DFT results

Crystal & Space group & Theory & Remark & Result \\
\hline
KHgTlCl6 & P312 & r2SCAN meta-GGA & doubtful & hole effective mass (harmonic mean over directions) 3.163 m_0 \\
CrOF2 & C2/c & DFT (PBEsol) & - & mean atomic volume 11.1 Å3/atom \\
cadmium silicon diarsenide & Amm2 & PBEsol+D3(BJ) & - & electronic density of states near the Fermi level (within about 0.4 eV) 0.260 states/eV per atom \\
Rb3MnFe2F9 & P4/mmm & PBE+U & - & E_f -2.87 eV atom⁻¹ \\
RePtS2Se2 & Pm & OFR2 & - & electronic density of states near the Fermi level (within about 0.2 eV) 0.563 states/eV per atom \\
FeMnPt3Ni & P4mm & WC & not the ground state & electronic density of states near the Fermi level (within about 0.2 eV) 1.224 states/eV per atom; DOS spin polarization near EF -12.28 %; largest local spin magnetic moment μ_spin 3.532 Bohr magnetons \\
Ti6In2O & Fm-3m & r2SCAN meta-GGA & - & E_f -0.83 eV atom⁻¹ \\
FeCoPd6 & P4/mmm & r2SCAN meta-GGA & - & longitudinal wave speed cL in a polycrystal 4.963 km/s; aggregate shear-wave velocity VS 2.443 km/s; Debye temperature ΘD from the average sound velocity 336.2 K \\